First-principles data

[PET-OMat-S (machine-learned potential)] IrCo8Ni3 (P3m1): G_H = 98.53 GPa, Hill-averaged Young's modulus = 247.3 GPa, elastic tensor component C11 = 322.6 GPa, elastic tensor component C12 = 113.0 GPa, elastic tensor component C13 = 78.52 GPa, elastic tensor component C33 = 330.9 GPa
[PET-OMat-S (machine-learned potential)] W3Pd (Pm-3n): G_H = 50.02 GPa, Hill-averaged Young's modulus = 141.0 GPa, elastic tensor component C11 = 498.7 GPa, elastic tensor component C12 = 139.8 GPa, elastic tensor component C44 = 12.89 GPa, highest Γ-point phonon frequency of the simulation cell = 232.2 1/cm